DFT results

TeSe2 in C2, monoclinic / WC (remark: doubtful: it includes the strain energy of another functional's geometry) / mixing enthalpy (reference states: Te and Se, both in space group P3121): -25.25 meV per atom